Calculated properties

MnP-type NiSi (No. 62), +6.75% shear deformation between [100] and [001]
functional: DFT (PBE)
remark: doubtful: the k-mesh, or the interpolation on it, may be too coarse
density of states N(E) averaged over approximately E_F ± 0.2 eV: 0.290 states/eV per atom

ordered Ba₀.₅Sr₀.₅RuO₃ (No. 38), under uniaxial strain of +1% in the [001] direction, other dimensions fixed
functional: DFT (PBEsol)
density of states N(E) averaged over approximately E_F ± 0.2 eV: 0.655 states/eV per atom
energy difference ΔE with respect to the unstrained lattice: 0.734 meV per atom
stress along the uniaxial loading direction (positive for tension): 2.181 GPa